Crystal & Symmetry & Theory & Enthalpy of mixing ΔH$_{mix}$ from the P2/m end members RuFeP$_{4}$ and OsFeP$_{4}$ [meV per atom] \\
\hline
monoclinic Fe$_{2}$RuOsP$_{8}$ & C2/m, No. 12 & RPA@r2SCAN & -1.870 \\